DFT results

r2SCAN+D3(BJ) run on 4H-SnS2 finished: atomic volume = 23.0 Å^3/atom
DFT (r2SCAN) run on Ru2CoAl4 (R-3m) finished: atomic volume = 14.1 Å^3/atom
BEEF-vdW run on Ti3S2Se4 (No. 156), (0001) in-plane biaxial strain of -1% finished: atomic volume = 22.7 Å^3/atom
DFT (PBEsol) run on ordered Ge0.5Si0.5O2 (No. 109), uniaxial strain ∥ [110]: -2% finished: atomic volume = 8.6 Å^3/atom
DFT (PBEsol) run on ordered Cd0.5Zn0.5S0.5Se0.5 (No. 8) finished: atomic volume = 23.4 Å^3/atom
HISS run on ordered CuInS1.5Te0.5 (No. 5) finished: atomic volume = 23.3 Å^3/atom
r2SCAN+D3(BJ) run on Sc-Mg compound ScMg2 (No. 63) finished: atomic volume = 22.4 Å^3/atom
PET-OMAD-S (machine-learned potential) run on ScIrSn (F-43m) finished: atomic volume = 20.8 Å^3/atom
DFT (PBEsol) run on Mg4Hg2Se2TeS3 (No. 5) finished: atomic volume = 26.2 Å^3/atom
DFT (LDA) run on MgSc2Au (P4/mmm) finished: atomic volume = 19.6 Å^3/atom
hybrid DFT (HSE06) run on Hf-Cu-In compound HfCuIn (No. 186) finished: atomic volume = 18.8 Å^3/atom
DFT (PBEsol) run on titanium indium silicide TiInSi (No. 63) finished: atomic volume = 17.0 Å^3/atom
hybrid DFT (HSE06) run on stannite ZnAg2SnTe4 finished: atomic volume = 32.4 Å^3/atom
DFT (LDA) run on ZrAuCu (I4mm) finished: atomic volume = 16.3 Å^3/atom
DFT (r2SCAN) run on Ti2Pt2GeC (No. 160) finished: atomic volume = 16.0 Å^3/atom
DFT (r2SCAN) run on ordered Sn0.2Si0.8 (No. 12) finished: atomic volume = 22.6 Å^3/atom
PET-OMat-S (machine-learned potential) run on sodium lithium cerium sulfide NaLi2Ce3S6 (No. 12) finished: atomic volume = 23.2 Å^3/atom
mBEEF run on Ba2ScBiO6 (R-3), -1% biaxial strain in the (0001) plane finished: atomic volume = 14.8 Å^3/atom
DFT (r2SCAN) run on VMo5 (Cmmm) finished: atomic volume = 15.2 Å^3/atom
DFT (r2SCAN) run on RuPt2Au (P4/mmm) finished: atomic volume = 15.4 Å^3/atom
r2SCAN+D3(BJ)-ATM run on Mg2Sc2MoWO8 (C2/m) (remark: not the ground state) finished: atomic volume = 11.6 Å^3/atom
PET-OMAD-S (machine-learned potential) run on Sn2AsI (No. 166) finished: atomic volume = 29.5 Å^3/atom
DFT (r2SCAN) run on potassium calcium indium bromide KCa2InBr6 (No. 146) finished: atomic volume = 35.0 Å^3/atom
DFT (r2SCAN) run on RuSbS (P21/c) finished: atomic volume = 18.5 Å^3/atom